non-crystalline Ga-Zn oxide of metal composition Ga:Zn = 5:1, O atom (bonded to 3 Ga; 3.55 Å from the defect) at an O vacancy holding one H (charge +1; as H on metal; the missing O was bonded to 3 Ga; nearest metals Ga at 1.8 Å, Ga at 2.2 Å, Ga at 2.4 Å, Ga at 3.3 Å and Ga at 3.5 Å) by r2SCAN (remark: not checked against measurements; a learned potential made the glass; without the cell's charged background, about 0.2 eV higher per unit of positive charge; with the core hole its sign may differ) -> O 1s binding energy shift without final-state effects, relative to the O average in the defect-free film 0.10 eV, initial-state O 1s core-level binding energy shift relative to the same atom in the defect-free structure 0.25 eV
low-density a-InGaZnO4 model with ρ = 5.53 g·cm⁻³, O atom (of a hydroxyl; neighbours Ga at 1.98 Å (which has 5 O), Zn at 2.04 Å (5 O), Ga at 2.26 Å (5 O); H at 0.967 Å; 0.97 Å from the defect) at interstitial H (charge +1; as a hydroxyl; nearest metals Zn at 2.4 Å, Ga at 2.6 Å, Ga at 2.6 Å, In at 3.1 Å and Zn at 3.2 Å) by r2SCAN (remark: not checked against measurements; a learned potential made the glass; without the cell's charged background, about 0.2 eV higher per unit of positive charge; with the core hole its sign may differ) -> O 1s binding energy shift without final-state effects, relative to the O average in the defect-free film 1.04 eV, initial-state O 1s core-level binding energy shift relative to the same atom in the defect-free structure 1.81 eV